Simulation summary

formula, system, functional, remark, result
surface dissociation of OH* to H* + O* on Mo(110) precovered by oxygen (10.7 atoms nm⁻²), surface cell area 1.12 nm², rev-vdW-DF2, not checked against measurements; the layer rearranges into a lower form than its reference; the layer has a lower arrangement that the search missed, reaction energy for separately adsorbed reactants and products -0.52 eV
hydroxylated α-cristobalite SiO2(101) with 4.9 single silanols per nm², "reaction Ga-O-H* + Hf(NMe2)4 → Ga-O-Hf(NMe2)3* + HNMe2 (next cycle's ligand exchange; following O-H* + GaMe3 → O-GaMe2* + CH4 and then O-GaMe2* + H2O → O-GaMe(OH)* + CH4 and then O-GaMe(OH)* + H2O → O-Ga(OH)2* + CH4; the grafted Ga is bonded to one O and one OH of the surface), 1.63 nm² surface cell", r²SCAN+rVV10, not checked against measurements; other bonds change too, "energy of reaction between isolated reactants and isolated products -1.32 eV; reaction energy ΔE, separated reactants → adsorbed products (before desorption) -3.03 eV; energy required to desorb the gaseous product 1.70 eV"
step in which adsorbed CH2C(CH2)CH2O and adsorbed O react to give adsorbed CH2C(CH2)CHO and adsorbed OH on Ru(0001), -, rev-vdW-DF2, not checked against measurements, reaction energy for separately adsorbed reactants and products 0.35 eV
reaction Al(N(CH3)2)2(iPr-amd)* → Al(N(CH3)2)2* + iPr-amd* on Al/Co-terminated CoAl(110), "iPr-amd: N,N'-diisopropylacetamidinate", optB88-vdW//rev-vdW-DF2, this method puts whole depositions too far uphill, reaction energy for separately adsorbed reactants and products -0.33 eV
reaction cyclo[C(CH3)CHC(CH3)OSiO]* → SiOC(CH3)(CHC(CH3)(O))* on Rh(111), -, optB88-vdW//rev-vdW-DF2, not checked against measurements, reaction energy for separately adsorbed reactants and products 0.25 eV
conversion of surface-bound IrF6 and BH2 into surface-bound IrF5 and BH2F on Ir(211), -, r²SCAN+rVV10//rev-vdW-DF2, this method puts whole depositions too far uphill; a bond is so stretched that an adsorbate may be little more than its pieces, reaction energy for separately adsorbed reactants and products -1.62 eV
amorphous Al2O3 with 7.2 OH per nm², "reaction O-H* + WF6 → O-WF5* + HF at a full inhibitor layer of aniline (bound by aniline + OH* → C6H6N* + H2O; 4.5 per nm²), 1.11 nm² cell", rev-vdW-DF2//r²SCAN+rVV10, not checked against measurements; one patch of a glass that a learned potential made; the slab has a lower form, "ΔE, separated reactants → separated products 1.07 eV"
amorphous HfO2 with 6.7 OH per nm², "reaction [C2H5O]* + HfCp(NMe2)3 → NMe2* + [C2H5O]Hf(C5H5)(NMe2)2 (HfCp(NMe2)3 = (cyclopentadienyl)tris(dimethylamido)hafnium) at a full inhibitor layer of ethanol (bound by EtOH + OH* → C2H5O* + H2O; 5.9 per nm²), less one molecule per cell,, 1.19 nm² cell", optB88-vdW//r²SCAN+rVV10, not checked against measurements; one patch of a glass that a learned potential made; other bonds change too; the separated products may be too high, "ΔE, separated reactants → separated products 0.15 eV"
"Si(100)-(2×1), with one H on each dimer atom", "etch step (*Si)SiF3 → *SiF + SiF2(g) (SiF2 leaving; once the site has reacted with 2 HF), 1.18 nm² cell", rev-vdW-DF2//r²SCAN+rVV10, r2SCAN+rVV10 missed its lab check on desorption, ΔE_r for forming the separated products 1.82 eV; E_des(product) 0.30 eV
elementary step CH3NH* + * → CH2NH* + H* on RuAl(100) with Al termination, -, optB88-vdW//rev-vdW-DF2, not checked against measurements, reaction energy for separately adsorbed reactants and products 0.53 eV
the reaction Al(iPr-amd)(C2H5)* → Al(C2H5)* + iPr-amd* on Al-terminated θ-CuAl2(001), "iPr-amd: N,N'-diisopropylacetamidinate", RPBE//rev-vdW-DF2, this method puts whole depositions too far uphill, reaction energy for separately adsorbed reactants and products -0.44 eV
(2×1)-reconstructed Si0.5Ge0.5(100) surface with each dimer atom terminated by one hydrogen atom, "etch step F2(g) → F (on a further Si) + F (on the site's own Si), with the surface's Ge-Si (the named bond) parted (the first reaction of F2 near the Si-Ge back bond of (*Ge)2(*GeH)SiH), at a site with one Ge that starts bonded to Si at 2.39, Si at 2.40, Si at 2.44 and Ge at 2.45 Å, 1.22 nm² cell", RPBE//r²SCAN+rVV10, not checked against measurements; one random arrangement of the alloy, ΔE (separated reactants → product) -5.16 eV
surface reaction CH3C(N)CHO_ads → CH3C(N)CO_ads + H_ads on single-crystal Cu(111), -, optB88-vdW//rev-vdW-DF2, not checked against measurements, reaction energy for separately adsorbed reactants and products 0.74 eV